First-principles data

We ran LDA on the neutral H_i defect in trigonal elemental selenium (27-atom supercell, referenced to the pure elements) (remark: doubtful: it includes the strain energy of another functional's geometry) and found that its defect formation enthalpy ΔHf is 0.48 eV.

We ran LDA on the neutral V_Tl defect (next to 1 Al, 9 Mg and 2 Tl) in Al6Mg17Tl6 (#5) (29-atom supercell, referenced to the pure elements) and found that its defect formation enthalpy ΔHf is 0.35 eV.

When a neutral Zn interstitial in MgCd2ZnO4 (P3m1) (32-atom cell, from the pure elements) is calculated with PBEsol, the defect formation enthalpy ΔHf is 0.64 eV.

We ran PBEsol on the neutral V_Pt defect in Ge2PtZr (#31) (32-atom supercell, referenced to the pure elements) and found that its defect formation enthalpy ΔHf is 1.70 eV.